DFT (PBE) predicts that CuFeOSe [P3m1] (remark: not the ground state; without LO-TO splitting) has a highest Γ-point phonon frequency of 393 cm^-1.
DFT (PBEsol) predicts that a neutral Se vacancy defect (site 2 of 2) in Bi3SbSe2Te4 [Cm] (30-atom cell, from the pure elements) (remark: doubtful: it includes the strain energy of another functional's geometry) has an E_form of 1.69 eV.